[HSE12s] Ti₂VO₆ (Pnnm, orthorhombic), (1 0 0) slab, 7.0 Å film: net magnetization = 0.11 Bohr magnetons per atom
[HSE03] BaCoSi (P4/nmm, tetragonal): net magnetization = 0.08 Bohr magnetons per atom
[MS-B86bl] MnAgAl₂ (P4/mmm, tetragonal), (1 1 0) slab, 5.9 Å film: net magnetization = 0.79 Bohr magnetons per atom
[r²SCAN] VO2 (I4/m), (101) surface, 8.1 Å film: net magnetization = 0.33 Bohr magnetons per atom
[LDA] Hf₂VS₄Te₂ (C2/m, monoclinic): net magnetization = 0.17 Bohr magnetons per atom
[LDA] Fe₂Pd₃Pt₃ (Fmmm, orthorhombic) (remark: not the ground state): net magnetization = 1.03 Bohr magnetons per atom
[GGA-PBEsol] CuMnNiGeO₆ (R3, rhombohedral) (remark: not the ground state): net magnetization = 0.40 Bohr magnetons per atom
[LDA] PdV₂Te₆ (C2/m, monoclinic): net magnetization = 0.23 Bohr magnetons per atom
[GGA-PBEsol] CrPd8 (I4/mmm), (100) surface, 16.4 Å film (remark: not the ground state): net magnetization = 0.26 Bohr magnetons per atom
[vdW-DF2] Sr₂IrNiO₆ (I4/m, tetragonal), (1 0 0) slab, 10.9 Å film: net magnetization = 0.30 Bohr magnetons per atom
[optPBE-vdW] Ni₈N (Fm-3m, cubic), (1 1 1) slab, 4.1 Å film (remark: doubtful): net magnetization = 0.29 Bohr magnetons per atom
[r²SCAN] FePt4Pd (P4/mmm), (110) surface, 3.9 Å film: net magnetization = 0.97 Bohr magnetons per atom
[LDA] NpPd₂Si₂ (I4/mmm, tetragonal) (remark: not the ground state): net magnetization = 0.73 Bohr magnetons per atom
[PBEsol+SOC] NdTiGe (P4/nmm), (001) surface, 7.8 Å film (remark: doubtful: the run may have ended in a false, metastable or unconverged electronic or spin state): net magnetization = 1.13 Bohr magnetons per atom
[r²SCAN] BaMn₂Bi₂ (P2₁/m, monoclinic) (remark: not the ground state): net magnetization = 1.72 Bohr magnetons per atom
[HSE] La₂CrAl₃ (P6₃/mmc, hexagonal): net magnetization = 0.59 Bohr magnetons per atom